Compound & Symmetry & System & Theory & V/N [Å^3/atom] \\
\hline
Cs₄Ge₃S₃ & Fmm2 & - & PET-OMat-S (machine-learned potential) & 38 \\
Co2CuAl3 & C2/m & -2.4% biaxial strain in the (001) plane & DFT (PBE) & 12 \\